Calculated properties

At the RPBE level, zinc oxide [P6_3mc] (wurtzite structure, in compression along [0001], other stresses relaxed) (remark: not checked against measurements) shows an ideal compressive strength (first maximum of the true stress) of 8.47 GPa and a compressive engineering strain at peak stress of 10 %.